Simulation summary

ferroelectric orthorhombic HfO2, Al_Hf-Sr_Hf by HSE06 hybrid DFT (remark: the host may rearrange around Al_Hf–Sr_Hf(+3)) → metastable (3+/2+) defect level above the top of the valence band 0.44 eV, metastable (3+/2+) defect level below the bottom of the conduction band 5.64 eV